DFT results

At the r²SCAN level, the (100) surface of GdB6 (space group Pm-3m) (ending in half a plane of Gd over B) shows a γ_surf of 2.35 J/m2.

According to r²SCAN, the (103) surface of LaPd2Si2 (space group I4/mmm) (terminated by Pd over Si) has a γ_surf of 1.18 J/m2.

According to r²SCAN, the (100) surface of MnCo2Al3 (space group P4/mmm) (ending in half a plane of MnCo2 over 3 Al) has a γ_surf of 2.43 J/m2.

At the r²SCAN level, the (111) surface of FeIr3 (space group Pm-3m) (terminated by FeIr3 over FeIr3) shows a γ_surf of 2.30 J/m2.